| Crystal | Space group | System | Theory | Remark | Result |
|---|---|---|---|---|---|
| Hf4ZrRh(110) slab | P4/mmm | 9.1 Å film | DFT-PBEsol | - | mean density of states in a window of roughly ±0.2 eV centred on EF 1.146 states/eV per atom |
| TiPdNiAu | I-4m2 | (100) surface, 9.6 Å film | DFT-r2SCAN | - | mean density of states in a window of roughly ±0.2 eV centred on EF 0.748 states/eV per atom |
| Mg2Rh | - | thin film exposing the (110) face, about 11 Å thick, with Ti for the outermost Mg | rMS-RPBEl | - | mean density of states in a window of roughly ±0.2 eV centred on EF 0.729 states/eV per atom |
| Ti2In2N(11-20) slab | R-3m | 7.8 Å film | DFT-PBEsol | - | mean density of states in a window of roughly ±0.2 eV centred on EF 0.732 states/eV per atom |
| 211 MAX phase Ta2AlC(10-10) slab | - | 5.3 Å film | HSEsol+SOC | doubtful | mean density of states in a window of roughly ±0.2 eV centred on EF 0.343 states/eV per atom |
| Ti5AlPb2(101) slab | I4/mcm | 11.6 Å film | HSE12s | - | mean density of states in a window of roughly ±0.2 eV centred on EF 0.749 states/eV per atom |
| MgY2Cu2(100) slab | P4/mbm | 7.6 Å film | r2SCAN+SOC | doubtful | mean density of states in a window of roughly ±0.2 eV centred on EF 0.747 states/eV per atom |
| V2Pd2C(10-11) slab | R-3m | 4.9 Å film | DFT-r2SCAN | - | mean density of states in a window of roughly ±0.2 eV centred on EF 0.899 states/eV per atom |
| CrFeSb4(110) slab | P2/m | 11.1 Å film | DFT-r2SCAN | - | mean density of states in a window of roughly ±0.2 eV centred on EF 0.339 states/eV per atom; near-EF spin polarization -11.51 %; maximum atom-resolved spin moment 3.669 μ_B |
| MgTa4Rh5(101) slab | P4/mmm | 11.4 Å film | DFT (LDA) | - | mean density of states in a window of roughly ±0.2 eV centred on EF 0.784 states/eV per atom |
| CuInO3 | R3m | - | DFT-r2SCAN | - | mean density of states in a window of roughly ±0.2 eV centred on EF 0.348 states/eV per atom |
| RuNi2Cu2Al5(110) slab | P4/mmm | 4.2 Å film | DFT-r2SCAN | - | mean density of states in a window of roughly ±0.2 eV centred on EF 0.571 states/eV per atom |
| Ti2TaW2Mo4(100) slab | C2/m | 12.7 Å film | DFT-PBEsol | - | mean density of states in a window of roughly ±0.2 eV centred on EF 0.892 states/eV per atom |
| Zr5Se4(110) slab | I4/m | 14.6 Å film | DFT-HSE06 | - | mean density of states in a window of roughly ±0.2 eV centred on EF 0.415 states/eV per atom |
| LaAg2Si2 | I4/mmm | (100) surface, 6.4 Å film | SCAN+rVV10 | doubtful | mean density of states in a window of roughly ±0.2 eV centred on EF 0.436 states/eV per atom |
| Fe2TlS2(100) slab | I4/mmm | 3.6 Å film | DFT-PBEsol | doubtful | mean density of states in a window of roughly ±0.2 eV centred on EF 0.832 states/eV per atom |
| Pt2PdNi6 | P42/mnm | (100) surface, 3.8 Å film | PBEsol+SOC | - | mean density of states in a window of roughly ±0.2 eV centred on EF 1.739 states/eV per atom; maximum atom-resolved spin moment 0.900 μ_B; max. abs. orbital moment on a single atom 0.135 μ_B |
| MgIrGe | P-62m | - | DFT-PBEsol | doubtful | mean density of states in a window of roughly ±0.2 eV centred on EF 0.344 states/eV per atom |
| KRuPb2O6(010) slab | P21/c | 6.3 Å film | DFT-PBEsol | - | mean density of states in a window of roughly ±0.2 eV centred on EF 0.259 states/eV per atom; near-EF spin polarization -5.29 %; maximum atom-resolved spin moment 0.444 μ_B |
| Pt3In(0001) slab | P63/mmc | 11.5 Å film | r2SCAN+rVV10 | - | mean density of states in a window of roughly ±0.2 eV centred on EF 0.836 states/eV per atom |
| orthorhombic CoSe2(010) slab | Pnnm | 14.3 Å film | DFT-HSE06 | - | mean density of states in a window of roughly ±0.2 eV centred on EF 0.305 states/eV per atom |
| Ca3Pd4Bi2 | C2/m | - | EV93 | - | mean density of states in a window of roughly ±0.2 eV centred on EF 0.319 states/eV per atom |
| AgCu7 | P4/mmm | (110) surface, 9.2 Å film | DFT-PBEsol | - | mean density of states in a window of roughly ±0.2 eV centred on EF 0.287 states/eV per atom |
| Nb4AlGeC2 | P-6m2 | - | r2SCAN+D3(BJ)-ATM | - | mean density of states in a window of roughly ±0.2 eV centred on EF 0.347 states/eV per atom |
| ZrFe4Si2 | P42/mnm | (100) surface, 10.3 Å film | DFT-r2SCAN | - | mean density of states in a window of roughly ±0.2 eV centred on EF 0.605 states/eV per atom; near-EF spin polarization -14.58 %; maximum atom-resolved spin moment 3.052 μ_B |
| Ru2PtAl3 | - | thin film exposing the (101) face, about 11 Å thick ({310} on the underlying cubic axes), with Cu for the outermost Al | DFT-HSE06 | - | mean density of states in a window of roughly ±0.2 eV centred on EF 0.391 states/eV per atom |
| Cr2Mn | - | thin film exposing the (0001) face, about 12 Å thick ({111} on the underlying cubic axes) | DFT-r2SCAN | - | mean density of states in a window of roughly ±0.2 eV centred on EF 1.150 states/eV per atom |
| UGe3 | Pm-3m | (111) surface, 4.8 Å film | mBEEF | - | mean density of states in a window of roughly ±0.2 eV centred on EF 2.369 states/eV per atom |
| Ti2WRh | P4/mmm | - | DFT-HSE06 | - | mean density of states in a window of roughly ±0.2 eV centred on EF 0.435 states/eV per atom; mean Fermi speed 5.337 10⁵ m/s |
| Ti3In3Al2(10-10) slab | P-62m | 6.4 Å film | HSE12s | - | mean density of states in a window of roughly ±0.2 eV centred on EF 0.626 states/eV per atom |
| W2GeSi3 | P21/m | (001) surface, 7.9 Å film | DFT-HSE06 | - | mean density of states in a window of roughly ±0.2 eV centred on EF 0.345 states/eV per atom |
| TiPtSi2(100) slab | Pmn21 | 10.0 Å film | DFT-r2SCAN | - | mean density of states in a window of roughly ±0.2 eV centred on EF 0.445 states/eV per atom |